Simulation summary

Q: What does DFT-HSE06 give for a V_O-Li_Ga pair in monoclinic Ga2O3 (charge -1, spin 1/2, on the O site with 3 Ga at a mean 1.91 Å and the Ga site with 6 O at a mean 2.00 Å, about C1 symmetry, nucleus: O with 3 Ga at 1.85 to 1.94 Å, 1.85 Å from the atom with the most spin) (remark: this charge is never the stable one)?
A: The net p spin on the atom (in its PAW sphere) is 0.046 electrons.

Task: estimate the DFT-HSE06 result for Rh_Ti in tetragonal SrTiO3 (charge 0, spin 1/2, about C1 symmetry, nucleus: O with 1 Rh at 1.93 Å, 1 Ti at 2.02 Å and 3 Sr at 2.65 to 2.75 Å, 1.93 Å from the atom with the most spin) (remark: some of the distortion may be the host's own).
Answer: net p spin on the atom (in its PAW sphere) 0.083 electrons